First-principles data

[DFT-r2SCAN] norsethite barium magnesium carbonate (R-3c): high-frequency edge of the phonon DOS = 1575 1/cm, highest LO phonon frequency at Γ = 1575 1/cm, mean vibrational frequency = 544 1/cm, TD derived from the average phonon frequency = 1043 K, largest phonon DOS gap = 295 1/cm, zero-point vibrational energy (ZPVE) = 101.1 meV atom⁻¹
[DFT-HSE06] ZnIn2GeO6 (R3): high-frequency dielectric constant ε∞ = 4.04, n = 2.01, linear birefringence = 0.054, reflectance in the transparent region below the gap = 0.113, electronic part of the polarisability (αel) = 13.4 Å³ per formula unit
[PBEsol + SOC] Ca3PtAl3Ge2 (P-62m): ħω_p,a = 3.4 eV, plasma energy along the c axis = 2.7 eV
[r2SCAN+U] Ni5O6 (C2/m), at a temperature of 300 K: phonon thermal conductivity (κph) = 12 W/m-K, κL (isotopically pure) = 12 W/m-K, lattice thermal conductivity at a crystallite size of 100 nm = 7.4 W/m-K, lattice thermal diffusivity = 3.6 mm²/s, heat capacity at constant volume (Cv) = 3.35 MJ/(m³ K), heat-capacity-weighted anharmonic phonon linewidth as a percentage of frequency = 1.5